Computed values

formula	symmetry	functional	B_0 [GPa]
NaBiTi2O6 (BNT)	C2/m, monoclinic	HSE06	76
InCr6P	Pm-3, cubic	HSE06	186